First-principles data

Q: What does r2SCAN+rVV10 give for diamond(100)-(2×1):H (one H on each dimer atom) with 2.0 HCl/nm² adsorbed (A = 1.01 nm² per surface cell) (remark: a rebuilt layer, which a real surface needn't reach)?
A: The mean net atomic charge (Bader) of added Cl with 1 C neighbors is -0.33 e and the d_Cl-C (avg.), added Cl bound to 1 C is 1.839 Å.